Computed values

Calculations on C2H8N6NiS2 in P21/c (at 4 GPa) with r²SCAN+rVV10 (remark: doubtful: the result may have an error that comes from the set-up or the analysis) yield a CBM effective mass of 2.98 mₑ.

Calculations on alpha-tetrathiafulvalene (C6H4S4) in P21/c (+1.5% biaxial strain in the (001) plane) with rVV10 (remark: doubtful) yield a CBM effective mass of 1.68 mₑ.

With r²SCAN+D4, we obtain for C5H4P2O3Se2 in P-1 (at 2 GPa) (remark: doubtful) a CBM effective mass of 2.16 mₑ.

Calculations on InAl5B2N8 in P3m1 with DFT (r2SCAN) yield a CBM effective mass of 0.71 mₑ.

Calculations on SnTi2HfS8 in P3m1 with r²SCAN+D3(BJ) yield a CBM effective mass of 1.05 mₑ.

With r²SCAN+D3(BJ), we obtain for Cs2GaH4F in P4/mmm a CBM effective mass of 0.48 mₑ.

Calculations on Pd2GeS6 in C2/m with DFT (r2SCAN) yield a CBM effective mass of 0.75 mₑ.

Calculations on TaYCdSrO6 in F-43m with DFT (r2SCAN) (remark: doubtful: two programs disagree under PBEsol) yield a CBM effective mass of 0.85 mₑ.

With DFT (r2SCAN), we obtain for C2N2Te3 in Pnma a CBM effective mass of 0.63 mₑ.

With DFT-PBEsol, we obtain for Cd4Mg2Se5S in P1 (on the lattice of Mg2Hg4Se5S) a CBM effective mass of 0.11 mₑ.

With DFT (r2SCAN), we obtain for BaCaBiBr in R-3m a CBM effective mass of 0.67 mₑ.

With SOGGA11, we obtain for MoSe2 in P-6m2 (at 4 GPa) a CBM effective mass of 0.53 mₑ. In the lab, MoSe2 (P63/mmc) shows an electron mass of 0.8 m_e (monolayer).

With r²SCAN+D3(BJ), we obtain for ScCsH2P2O8 in P21/c (+4.5% uniaxial strain along [100], other dimensions held) a CBM effective mass of 4.72 mₑ.

With HLE17, we obtain for ordered Cd0.25Zn0.75S0.5Se0.5 in Pmm2 a CBM effective mass of 0.19 mₑ.

With r²SCAN+rVV10, we obtain for BN in P-6m2 (+3% uniaxial strain along [1-100]) a CBM effective mass of 0.72 mₑ.

With rev-vdW-DF2, we obtain for InGaSSe in P63mc a CBM effective mass of 0.11 mₑ.

Calculations on CrFCl2 in Immm (+2% biaxial strain in the (001) plane) with r²SCAN+rVV10 (remark: doubtful) yield a CBM effective mass of 1.16 mₑ.

With HSE06+D3(BJ), we obtain for C4H6Cl10Si4 in P-1 (at 8 GPa) a CBM effective mass of 0.91 mₑ.

With r²SCAN+D3(BJ), we obtain for ordered BiSe1.75S0.25 in Cm (-2.4% uniaxial strain along [010], other dimensions held) a CBM effective mass of 0.24 mₑ.

Calculations on C3H9ClSi in P21/m (at 0.5 GPa) with HSE06+D3 yield a CBM effective mass of 0.54 mₑ.

With TASK, we obtain for IrSbP in P21/c (+1.6% biaxial strain in the (001) plane) (remark: doubtful) a CBM effective mass of 0.41 mₑ.

Calculations on anatase TiO2 (+3.38% shear strain between [001] and [100]) with BLYP yield a CBM effective mass of 0.62 mₑ. Measurements on unstrained TiO2 (anatase, I41/amd) find an electron mass of 1 m_e (approximate).

With optPBE-vdW, we obtain for SnWO5 in C2 (+3% uniaxial strain along [010]) a CBM effective mass of 1.35 mₑ.

Calculations on ordered In0.5Al0.5N in Pca21 (on the lattice of GaAlN2) with GLLB-SC yield a CBM effective mass of 0.28 mₑ.

With DFT (LDA), we obtain for delafossite CuAlO2 in R-3m a CBM effective mass of 0.73 mₑ.

Calculations on CsNa2As in R-3m with mBEEF yield a CBM effective mass of 0.18 mₑ.

With DFT (r2SCAN), we obtain for Ta2MgBa3O9 in P-3m1 (at 6 GPa) a CBM effective mass of 0.70 mₑ.

Calculations on Bi2BaO4 in R-3m with rev-vdW-DF2 yield a CBM effective mass of 2.70 mₑ.

Calculations on Ga4In2SeS5 in Cm (+1.8% shear strain between [010] and [100]) with r²SCAN+D3(BJ) yield a CBM effective mass of 0.20 mₑ.

Calculations on C10H16N2S2 in P-1 (at 1 GPa) with rVV10 (remark: doubtful) yield a CBM effective mass of 2.43 mₑ.

With HSE06+D3, we obtain for ZrS2 in P63mc (remark: doubtful: differences from other cells or methods may come from unequal k-meshes, smearings or other settings) a CBM effective mass of 0.72 mₑ.

With r²SCAN+SOC, we obtain for C6F2N4S2 in P21/c (at 6 GPa) a CBM effective mass of 1.10 mₑ.